Computed values

Compound, System, Theory, Remark, ⟨d⟩ of the stretching bonds [Å]
a-SiO2 (4.1 OH/nm²), "band of the Si-N stretch of N bonded to two C and Si (mixed with the skeletal bend at Si bonded to two C, N and O; skeletal bend at N bonded to two C and Si; one mode per cell) at the reacting site after the step O-H* + SiMe3(NC4H8) → O-SiMe2(NC4H8)* + CH4, computational cell 1.5 nm² in area", rev-vdW-DF2, "one small patch, and a learned potential made the glass; the product may have lower forms", 1.783